Calculated properties

With r2SCAN, we obtain for Bi<sub>4</sub>CoP<sub>4</sub>Rh<sub>3</sub> [P1] (-1% biaxial strain in the (100) plane) a unit cell dimension a of 6.296 Å, a unit cell dimension b of 6.269 Å, a c-axis lattice parameter of 6.295 Å, a volumetric mass density of 9.698 g/cm³, an average nearest-neighbor distance ⟨d<sub>NN</sub>⟩ of 2.406 Å and a shortest P–X distance (X in the first shell) of 2.233 Å.